DFT results

crystal; theory; remark; mean bond length ⟨d⟩ [angstrom]; energy of formation ΔE_f [eV atom⁻¹]
amorphous Si40B36Ba24 oxide; r²SCAN+rVV10; a learned potential made the glass; 2.056; -2.917